Simulation summary

crystal	space group	system	method	remark	result
Ge diffusion along the (10-11)[1-210] symmetric tilt grain boundary in hcp Ru	-	-	RPBE	the same calculation in r2SCAN missed its lab check	migration barrier of the pair of substitutional Ge and a vacancy on Ru sites (along [1-210]) 1.84 eV; migration barrier of the pair of substitutional Ge and a vacancy on Ru sites (along [10-1-2]) 2.47 eV
one Hf atom on substrate-free monolayer 1H-MoSe2 with a Mo-centred vacancy complex that includes all six Se neighbours, three from each face	-	at the lowest-energy site	r²SCAN+rVV10	-	distance from the sheet's mid-plane 0.00 Å; Bader charge of Hf 1.73 e; Hirshfeld moment of Hf 0.01 μB; net spin moment 2 μB; shortest Hf-Se distance 2.61 Å; shortest Hf-Mo distance 2.94 Å
oxygen vacancy in amorphous Sn–Zn–O (Sn:Zn = 1:2)	-	per-site values, averaged	DD-PBE0	a learned potential made the glass; not checked against measurements	lowest single-hop barrier (charge +2, the vacancy moves) 0.52 eV
the reaction CH3CH2OH* → CH3CH2O* + H* on Ir(111) precovered with 2.9 CH2CHCH2 per nm²	-	1.03 nm² cell	rev-vdW-DF2	this method missed its lab check on clean surfaces' barriers; the layer rearranges into a higher form than its reference, and a lower one may exist	reverse activation barrier from the separately adsorbed products 0.68 eV
near-interfacial V_Ge center in a HfO2-on-Ge(001) stack	-	0.5 Å into the Ge from interface 1, the upper (001) face of Ge against HfO2, at a site bonded to 2 Ge + 2 O, Fermi level at the VBM of Ge, against Ge	r2SCAN	one site in one model; includes a wider rearrangement of the stack; not checked against measurements	formation energy (charge 0) 0.13 eV; formation energy (charge -1) 0.33 eV
monoclinic hafnia	-	substitutional vanadium impurity at the Hf site, charge -2, spin 3/2, about C1 symmetry, nucleus: Hf with 7 O at 2.01 to 2.27 Å, 3.11 Å from the atom with the most spin	DD-PBE0 on HSE06 geometries	-	net spin on the atom (in its Voronoi cell) 0.005 electrons
β-gallium(III) oxide	-	Ca–Ge complex (Ca_Ga–Ge_Ga), +1 charge state, spin-1/2, at Ga sites with 4 and 6 O neighbors at average distances of 1.84 and 2.00 Å respectively, near-C1 symmetry	PBEsol on HSE06 geometries	-	net spin on all the Ca atoms 0.00 electrons; net spin on all the Ga atoms -0.01 electrons; net spin on all the Ge atoms 0.00 electrons; net spin on all the O atoms 1.01 electrons
diamond-cubic germanium	-	Sb–vacancy pair (Sb_Ge–V_Ge), at the measured lattice, charge 0, spin 1/2, about Cs symmetry, nucleus: Ge with 4 Ge at 2.45 to 2.47 Å, 4.09 Å from the atom with the most spin	PBEsol on HSE06 geometries	another electronic state than HSE06's; the isotropic part lacks core polarization	isotropic ⁷³Ge hyperfine coupling a -0.34 MHz; axial ⁷³Ge hyperfine coupling b (A∥ = a + 2b) 0.07 MHz
CCH2NH2* → CCHNH2* + H* on Co/Si-terminated CoSi2(110)	-	-	rev-vdW-DF2	this method missed its lab check	activation barrier from the adsorbed reactant 0.93 eV
α-cristobalite SiO2(101) with 4.9 single silanols per nm²	-	reaction O-SiMeCl2* + NH3 → O-SiMeCl(NH2)* + HCl (co-reactant's ligand exchange; following O-H* + SiMeCl3 → O-SiMeCl2* + HCl; the grafted Si is bonded to one O of the surface), 1.63 nm² cell	transition-state theory on r²SCAN+rVV10	this method missed its lab check on barriers; the products lie above the transition state	log10 of the rate of crossing the barrier in s⁻¹ (from the gas at 1 Torr, per free site, 100 °C) -0.1; log10 of the rate of crossing the barrier in s⁻¹ (from the gas at 1 Torr, per free site, 200 °C) 0.1; log10 of the rate of crossing the barrier in s⁻¹ (from the gas at 1 Torr, per free site, 300 °C) 0.2; log10 of the rate of crossing the barrier in s⁻¹ (from the gas at 1 Torr, per free site, 400 °C) 0.3; log10 of the rate constant of crossing the barrier in s⁻¹ (from the adsorbed state, 100 °C) 0.7; log10 of the rate constant of crossing the barrier in s⁻¹ (from the adsorbed state, 200 °C) 2.8
single Al atom adsorbed at the B step edge (triangular microfacet) of Zn(0001)	-	-	transition-state theory on r²SCAN+rVV10	this method missed its lab check on barriers; the adatom is metastable, as it's lower once it enters or rearranges the surface; probably depends on the cell's size; the prefactor is assumed, and may be tenfold off; only a scale, as the barrier is under 3 kT	rate per path of hopping on the terrace (250 °C) 4.5e+11 s⁻¹; rate per path of hopping on the terrace (400 °C) 7.3e+11 s⁻¹
HZO	No. 7	substitutional S impurity at the O site, on the O sublattice with 2 Hf and 2 Zr neighbours, average bond length 2.19 Å, total magnetization 1 μB for q = +5 and 0 μB for q = +4, in a metastable structure at q = +4	r2SCAN	it has rearranged away from the named sites; one charge is never the lowest (negative U); an unsure charge correction; a lower structure may be missing; this method missed its lab check	transition level above valence band (+5/+4) 0.35 eV; transition level below conduction band (+5/+4) 4.11 eV
gaseous NbF5(PMe3)	-	name: pentafluoro(trimethylphosphine)niobium	ωB97M-V//ωB97X-D3(BJ)	-	Nb 4d share of the extra electron's orbital in the relaxed anion 70 %; F 2p share of the extra electron's orbital in the relaxed anion 20 %; share of the extra electron's orbital in the relaxed anion that lies outside the free atoms' occupied shells 9 %; root-mean-square radius of the extra electron's orbital in the relaxed anion 1.4 Å
added chlorine atom in amorphous Ru37Ta37N26	-	in one cell, at the most stable site, with nearby atoms Ru 2.43, Ta 2.49, Ta 2.52, Ta 2.86, Ta 3.05, Ta 3.11 Å away	r2SCAN	a most stable site has a host atom moved to another place, and a lower one may have been missed; a learned potential made the glass	Bader charge of Cl -0.70 e; rough partial volume of Cl 17.2 Å³; largest displacement of a host atom (one of N) 3.41 Å
Hf on Si's site near the interface of monoclinic HfO2(001) on amorphous SiO2	-	at a depth of 6.3 Å in amorphous SiO2 from interface 2, 4-fold coordinated by O	TASK	one site in one model; shallow levels aren't counted	stable charge across the gap of monoclinic HfO2 0.00 e
bare Ta(110)	-	O atom (bonded to H and C, and to 2 Ta of the surface) of intact adsorbed acetic acid, coverage 0.81 per nm²	r²SCAN ΔSCF on r²SCAN+rVV10 geometries	at best metastable, as a reacted form is lower	core-level O 1s binding energy (from the Fermi level, calibrated to one measured line) 534.18 eV
alpha-Al2O3	R-3c	Y on Al's site next to interstitial H, charge -1, atom: Al with 1 H at 1.59 Å and 6 O at 1.91 to 2.10 Å, 1.6 Å from the defect	HSE06 ΔSCF on r²SCAN geometries	such values missed their lab check, which had only other elements	core-level Al 2p binding-energy shift (relative to the perfect crystal) -0.50 eV
reaction Si3H8* + Br* → SiH3SiH2SiH2* + HBr* on Si-terminated Mo3Si(110) precovered with 7.4 Br per nm²	-	surface cell area 1.35 nm²	r²SCAN+rVV10//rev-vdW-DF2	the same calculation in rev-vdW-DF2 missed its lab check on clean surfaces' barriers; the barrier may be too high, as the path starts above the reactants' lowest state; the layer rearranges into a higher form than its reference, and a lower one may exist; it binds differently on the clean surface	energy of the transition state less that on the clean surface, both relative to the gas 4.21 eV
InAlP2	P-4m2	Re on Al's site	DD-RSH-CAM	-	distance from the Re atom to its nearest neighbour, P (charge +2) 2.30 Å; displacement of the Re atom from the lattice site (charge +2) 0.01 Å; distance from the Re atom to its nearest neighbour, P (charge +1) 2.30 Å; displacement of the Re atom from the lattice site (charge +1) 0.01 Å; distance from the Re atom to its nearest neighbour, P (charge 0) 2.31 Å; displacement of the Re atom from the lattice site (charge 0) 0.01 Å
beta-silicon nitride	No. 176	substitutional Tc impurity at the Si site, total magnetization (μB): 0 for q = -3, 1 for q = -4, metastable minimum for q = -4	HISS	one charge is never the lowest (negative U); an unsure charge correction; such values missed their lab check	vertical photoionization energy (electron release from charge -4) 1.63 eV; vertical emission energy if radiative (hole capture at charge -4) 4.99 eV
bare wurtzite ZnO(10-10)	-	ordered monolayer of the phosphonic acid C11H23O3P (R-PO(OH)2 → RPO3H* + H*, R = undec-10-enyl, H* on a surface anion), 2.98 molecules per nm², 1 per cell	optB88-vdW on rev-vdW-DF2 geometries	this kind of calculation missed its lab check; such changes were mostly too negative	change in work function on coating (the step in the vacuum level, with no band bending) -0.45 eV
a Ge dangling bond (backed by two Si and one Ge) near the interface of SiO2 on relaxed Si0.25Ge0.75(001)	-	1.4 Å into the Si0.25Ge0.75 from interface 1, total charge 0, reaction: Ge• + NH3 → Ge-NH2 + H	r²SCAN + harmonic transition-state theory	one path at one site in one model; the released atom ends up bonded, not free; an end point may not be fully relaxed; the products have a lower arrangement; only H's modes are counted; no tunnelling; not checked against measurements	kinetic isotope effect on the reverse rate, hydrogen over deuterium (at 125 °C) 2.4; kinetic isotope effect on the reverse rate, hydrogen over deuterium (at 400 °C) 1.8
amorphous In-Ga oxide (In:Ga = 1:1)	-	O atom (neighbours Ga at 1.96 Å (which has 5 O), In at 2.15 Å (5 O), In at 2.21 Å (4 O), In at 2.31 Å (6 O); 2.65 Å from the defect) at an O vacancy holding one H (charge +1; as H on metal; the missing O was bonded to 2 In and 1 Ga; nearest metals Ga at 1.7 Å, In at 2.2 Å, In at 2.3 Å, In at 3.6 Å and In at 3.7 Å)	LAK ΔSCF on r²SCAN geometries	not checked against measurements; a learned potential made the glass; without the cell's charged background, about 0.2 eV higher per unit of positive charge	core-level O 1s binding-energy shift (relative to its element's mean in the defect-free film) 0.91 eV
zinc-blende gallium phosphide	No. 216	O–H complex (O_P–H_i), charge 0, atom: P with 4 Ga at 2.33 to 2.35 Å, 3.1 Å from the defect	r²SCAN ΔSCF	such values missed their lab check, which had only other elements; one k-point can split like atoms by about 0.3 eV	core-level P 2p binding-energy shift (relative to the perfect crystal) -0.13 eV; initial-state part of the P 2p shift (relative to the perfect crystal) -0.16 eV; final-state (screening) part of the P 2p shift (relative to the perfect crystal) 0.03 eV